MoF6 adsorbed on bare α-Al2O3(0001), coverage 0.73 per nm², reacted: split into MoF4 (on Al and O) and 2 × F (on Al), 2 Mo-F bonds opened
functional: r²SCAN+rVV10
remark: not checked against measurements; other products may be lower
reactive adsorption energy from the gas (negative if exothermic): -4.06 eV

adsorbed HCl on the hydroxylated ($\bar{1}$11) surface of monoclinic ZrO$_{2}$, with 4.5 bridging OH groups per nm², coverage 0.75 per nm², reacted: split into Cl (on Zr) and H (on O), 1 Cl-H bond opened
functional: RPBE-D3//r²SCAN+rVV10
remark: not checked against measurements
reactive adsorption energy from the gas (negative if exothermic): -1.64 eV